Computed values

B2GP-PLYP-D3(BJ)//ωB97X-D3(BJ) predicts that the gas-phase dissociative ionization e⁻ + MeSO3H → CH3SO2⁺ + OH + 2 e⁻ (parent molecule: methanesulfonic acid) (remark: not checked against measurements) has a thermochemical threshold energy at 0 K of 12.38 eV.
ωB97M-V//ωB97X-D3(BJ) predicts that the gas-phase electron-impact dissociative ionization e + Ru(CO)2(NH3) → Ru(CO)(NH3)⁺ + CO + 2e (remark: not checked against measurements; unsure, as CCSD(T) disagrees; a ground state's spin is unsure) has a thermochemical threshold energy at 0 K of 8.20 eV.
PBE0-D3(BJ)//ωB97X-D3(BJ) gives the gas-phase ion-pair formation e⁻ + BBr2I → BBr2⁺ + I⁻ + e⁻ (remark: not checked against measurements) a thermochemical threshold energy at 0 K of 7.63 eV.
r2SCAN-D4//ωB97X-D3(BJ) gives the gas-phase ion-pair formation e⁻ + MoF3 → MoF2⁺ + F⁻ + e⁻ (remark: not checked against measurements) a thermochemical threshold energy at 0 K of 11.08 eV.
B2GP-PLYP-D3(BJ)//ωB97X-D3(BJ) predicts that the gas-phase ion-pair formation e⁻ + GaMe(PH3) → Ga(PH3)⁺ + CH3⁻ + e⁻ (remark: not checked against measurements) has a thermochemical threshold energy at 0 K of 7.87 eV.
ωB97M-V//ωB97X-D3(BJ) predicts that the gas-phase dissociative electron attachment e⁻ + RuCpH → RuH⁻ + Cp (remark: not checked against measurements; spin-contaminated) has a thermochemical threshold energy at 0 K of 3.09 eV.
B2GP-PLYP-D3(BJ)//ωB97X-D3(BJ) gives the gas-phase dissociative electron attachment e⁻ + WO2(NMe2) → WO2⁻ + NMe2 (remark: not checked against measurements; spin-contaminated) a thermochemical threshold energy at 0 K of 2.48 eV.
B2GP-PLYP-D3(BJ)//ωB97X-D3(BJ) predicts that the gas-phase ion-pair formation e⁻ + HfF3(NMe2) → HfF3⁺ + NMe2⁻ + e⁻ (remark: not checked against measurements) has a thermochemical threshold energy at 0 K of 11.78 eV.